Computed values

formula & symmetry & functional & remark & enthalpy of mixing ΔH_mix from the Pmm2 end members CsMgZn₃As₃ and CsMgZn₃P₃ [meV atom⁻¹] \\
\hline
orthorhombic Cs₂Mg₂Zn₆As₅P & Fmm2 & r2SCAN-L & doubtful: it includes the strain energy of another functional's geometry & -1.152 \\